Formula; Symmetry; Theory; Result
Li4NiTaO6; C2; r²SCAN+U; "hole mass (along b) 1.8 m_e; hole mass (at 18° from the normal to the ab plane) 2.3 m_e; hole mass (at 18° from a) 18 m_e"
BaNiH6; R-3m; r²SCAN; "hole mass (in the ab plane) 2.2 m_e; hole mass (along c) 0.62 m_e"
KNiCl3; P63cm; r²SCAN+U; "hole mass (in the ab plane) 11 m_e; hole mass (along c) 6.2 m_e"
NiIrF6; P-31c; r²SCAN+U; "hole mass (in the ab plane) 12 m_e; hole mass (along c) 6.0 m_e"
KLi2BN2; I4/mmm; r²SCAN; "hole mass (in the ab plane) 2.6 m_e; hole mass (along c) 0.65 m_e"
CsYCrCl6; C2; r²SCAN+U+rVV10; hole mass (at 16° from [10−1]) 39 m_e
NiSbAsO6; P-31c; r²SCAN+U; "hole mass (in the ab plane) 7.7 m_e; hole mass (along c) 1.5 m_e"
C2H4N3O4PZn; Pca21; r²SCAN+rVV10; "hole mass (along a) 5.9 m_e; hole mass (along b) 7.9 m_e; hole mass (along c) 9.2 m_e"
KTl3In2I6; C2/m; r²SCAN+rVV10; "hole mass (at 15° from c) 0.42 m_e; hole mass (at 15° from the normal to the bc plane) 0.59 m_e; hole mass (along b) 0.76 m_e"
K2Cu2SeS; Amm2; r²SCAN+rVV10; "hole mass (along a) 0.22 m_e; hole mass (along c) 8.5 m_e; hole mass (along b) 17 m_e"
GdScO3; R-3c; r²SCAN; "hole mass (in the ab plane) 1.4 m_e; hole mass (along c) 0.61 m_e"
K2Mn3Br8; C2/m; r²SCAN+U+rVV10; "hole mass (along c) 7.9 m_e; hole mass (along b) 12 m_e"
K2NaZnH5; I4/mcm; r²SCAN; "hole mass (in the ab plane) 11 m_e; hole mass (along c) 5.0 m_e"
La4Ti5Si4O22; C2/m; r²SCAN+U; "hole mass (along b) 0.45 m_e; hole mass (along a) 6.5 m_e"
SrMoF6; C2/m; r²SCAN+U; hole mass (normal to the bc plane) 42 m_e
KLiCeS3; P21/m; r²SCAN+rVV10; "hole mass (along b) 4.2 m_e; hole mass (at 2° from the normal to the bc plane) 6.6 m_e; hole mass (at 2° from c) 14 m_e"
Cu2ZnO4; Pbcm; r²SCAN; "hole mass (along a) 1.3 m_e; hole mass (along c) 6.0 m_e; hole mass (along b) 6.9 m_e"
Na4TlRh3O8; R-3m; r²SCAN; "hole mass (in the ab plane) 1.9 m_e; hole mass (along c) 6.0 m_e"
C5H7ClN2O3S; P21/c; r²SCAN+rVV10; "hole mass (at 2° from the normal to the bc plane) 15 m_e; hole mass (along b) 36 m_e"
C15H16O3S; Pc; r²SCAN+rVV10; "hole mass (at 2° from the normal to the bc plane) 6.2 m_e; hole mass (at 2° from c) 11 m_e; hole mass (along b) 37 m_e"
ABW-type CsZnPO4; P21/c; r²SCAN; "hole mass (along b) 12 m_e; hole mass (at 12° from the normal to the bc plane) 38 m_e"
Ca3Mn3N5; P-1; r²SCAN; "hole mass (at 17° from [011]) 3.3 m_e; hole mass (at 10° from [01−1]) 5.0 m_e; hole mass (at 2° from a) 5.4 m_e"
TlInS2; R-3m; r²SCAN; "hole mass (in the ab plane) 1.9 m_e; hole mass (along c) 0.15 m_e"
K2AsOF5; I4mm; r²SCAN; "hole mass (in the ab plane) 6.7 m_e; hole mass (along c) 9.5 m_e"
K2TlCrCl6; P21/c; r²SCAN+U+rVV10; "hole mass (at 16° from the normal to the bc plane) 4.8 m_e; hole mass (along b) 6.8 m_e; hole mass (at 16° from c) 8.3 m_e"
Ag2CoI4; I-42m; r²SCAN+U+rVV10; "hole mass (in the ab plane) 1.4 m_e; hole mass (along c) 4.9 m_e"
NaMgBi; P4/nmm; r²SCAN+rVV10; "hole mass (in the ab plane) 0.27 m_e; hole mass (along c) 1.4 m_e"
Sr2CaTe3; Immm; r²SCAN+rVV10; "hole mass (along b) 0.61 m_e; hole mass (along a) 0.66 m_e; hole mass (along c) 0.66 m_e"
Cs2Ti2O5; C2/m; r²SCAN; "hole mass (along b) 4.3 m_e; hole mass (at 4° from the normal to the bc plane) 12 m_e; hole mass (at 4° from c) 23 m_e"
C16H14N2O; P-1; r²SCAN+rVV10; "hole mass (at 7° from the normal to the ab plane) 9.8 m_e; hole mass (at 18° from the normal to the bc plane) 14 m_e; hole mass (at 17° from b) 34 m_e"
K2AgPu3O12; C2/m; r²SCAN; "hole mass (at 5° from a) 3.7 m_e; hole mass (along b) 5.8 m_e; hole mass (at 5° from the normal to the ab plane) 35 m_e"
DyZn3P3; P63/mmc; r²SCAN; "hole mass (in the ab plane) 0.36 m_e; hole mass (along c) 0.75 m_e"